reaction MoH2Cp2* → MoH2(Cp)* + (Cp)* on Mo(110) precovered with 11.4 H per nm², in-plane cell area 1.75 nm² by RPBE//rev-vdW-DF2 (remark: the top lies below the separated reactants or products) => ETS relative to the gas-phase reactant -1.05 eV
NH3* → NH2* + H* on Ru(0001) precovered with 9.8 CH/nm², in-plane cell area 1.02 nm² by rev-vdW-DF2 (remark: this method missed its lab check on clean surfaces' barriers; the barrier may be too high, as the path starts above the reactants' lowest state; any barrier to entering the layer is left out) => ETS relative to the gas-phase reactant 0.19 eV
reaction Rh(acac)(cod)* → Rh(cyclo[CH2CH2CHCHCH2CHCHCH])(acac)* + H* on Rh(111) precovered with 5.1 H per nm², 1.57 nm² cell, acac: acetylacetonate, cod: 1,5-cyclooctadiene by rev-vdW-DF2 (remark: this method missed its lab check on clean surfaces' barriers; any barrier to entering the layer is left out) => ETS relative to the gas-phase reactant -1.74 eV